a neutral Ti atom interacting with a neutral Rb atom in vacuum (lowest-energy state found, separate α and β spatial orbitals) was studied in scalar-relativistic r²SCAN (remark: spin-contaminated, so the true ground state's may differ), where its net number of unpaired electrons at 0.35 Å equals 1. Within transition-state theory on ωB97M-V//r²SCAN+rVV10 with a CCSD(T) cluster correction, the etch step (*Si)2(*SiH)SiF + HF(g) → (*Si)2SiF2 + *SiH2 (HF breaking the Si-Si dimer bond; biaxially strained by -2%) on (2×1)-reconstructed Si(100) carrying one H on every dimer atom (1.14 nm^2 surface supercell) (remark: r2SCAN+rVV10 missed its lab check on barriers) is found to have a common logarithm of the reaction frequency per free site in s⁻¹ at 25 °C, gas supplied at 1 Torr of -19.9, a common logarithm of the reaction frequency per free site in s⁻¹ at 250 °C, gas supplied at 1 Torr of -10.0, a common logarithm of the reaction frequency per free site in s⁻¹ at 600 °C, gas supplied at 1 Torr of -4.6, a log10 of the rate constant (s⁻¹) from the adsorbed state at 25 °C of -15.5, a log10 of the rate constant (s⁻¹) from the adsorbed state at 250 °C of -3.5 and a log10 of the rate constant (s⁻¹) from the adsorbed state at 600 °C of 2.9. the gas-phase reaction Al(CH3CH(CH2)CH3)2(CH2CHCH2) → AlH(CH3CH(CH2)CH3)(CH2CHCH2) + CH3C(CH2)CH3 was studied in transition-state theory on ωB97M-V//PBE0-D3(BJ) with Lindemann falloff (remark: this method missed its lab check on main-group rates; a bond opens before this saddle, over an unknown barrier), where its decadic logarithm of the maximum rate coefficient in s⁻¹ at 300 °C in 100 Pa of N₂ equals 2.7. The reaction In(hfac)3* → In vacancy + In(hfac)3(g) at a top In atom (originally bonded to 3 O and 3 F) on surface-fluorinated bixbyite In₂O₃(111) (F coverage: 3.4 atoms/nm²) (1.78 nm^2 surface supercell) was studied in ωB97M-V//r²SCAN+rVV10 (remark: not checked against measurements; a state may be metastable), where its desorption energy of the etching product equals 3.48 eV. gaseous HCN (name: hydrogen cyanide) was studied in ωB97X-D3(BJ), where its zero-point vibrational energy equals 0.451 eV. Ta at the (10-13)[1-210] symmetric tilt grain boundary in hcp Ru (1.5 solute atoms per nm²) was studied in RPBE (remark: the same calculation in r2SCAN missed its lab check), where its segregation energy at the most stable site, relative to the most stable site in bulk Ru (negative = bound) equals -0.54 eV. An O atom (bonded to 3 Ga; 2.74 Å from the defect) at an O vacancy holding one H (charge -1; as H on metal; the missing O was bonded to 3 Ga; nearest metals Ga at 1.3 Å, Ga at 1.6 Å, Ga at 2.6 Å, Ga at 3.5 Å and Ga at 3.5 Å) in Ga₂O₃ in the amorphous phase was studied in HSE06 on r²SCAN geometries (remark: such values missed their lab check; a learned potential made the glass; metals trap two of the electrons, and in HSE06 such forms are almost never as stable as charge +1), where its C_Q(¹⁷O) equals 6.56 MHz. Within optB88-vdW//rev-vdW-DF2, the reaction Zn(C2H5)(acac)* → Zn(acac)* + C2H5* on Ir(111) (acac: acetylacetonate) (remark: the same calculation in rev-vdW-DF2 missed its lab check) is found to have an activation energy from the adsorbed reactant of 0.03 eV and a transition-state energy referenced to the vapour-phase reactant of -2.48 eV. Within GGA-PBEsol, LuNi2B2C in I4/mmm (r2SCAN structure) is found to have a ρλ along the a axis at constant λ of 9.80 ×10⁻¹⁶ Ω m², a (ρ₀λ)_c, constant mean free path of 9.90 ×10⁻¹⁶ Ω m² and a product of bulk resistivity and electron mean free path ρ_0λ (constant λ, conductivity averaged over directions) of 9.83 ×10⁻¹⁶ Ω m². Within r²SCAN with HSE06 band edges, a B-on-O substitution in alpha-quartz germanium dioxide in P3₁21, #152 (remark: the host's gap may be too narrow; the carriers probably lie mostly on the host's atoms) is found to have a (+1/-1) transition level above the valence band of 4.42 eV and a (+1/-1) transition level below the conduction band of 1.07 eV. Ir(cod) adsorbed on Si-terminated IrSi(011) (axes b < a < c) (cod: 1,5-cyclooctadiene) was studied in rev-vdW-DF2, where its sum of net atomic Bader charges over the adsorbate equals -0.18 e, its Δφ on adsorption at 1.57 nm² per adsorbate equals -0.71 eV and its highest harmonic vibrational frequency of the adsorbate equals 3027 cm-1. Within PBEsol ΔSCF on r²SCAN geometries, a S-on-O substitution in α-alumina (charge 0, atom: Al with 5 O at 1.80 to 2.07 Å and 1 S at 2.10 Å, 2.1 Å from the defect) (remark: such values missed their lab check, which had only other elements) is found to have an Al 2p BE shift vs. pristine crystal of -0.48 eV.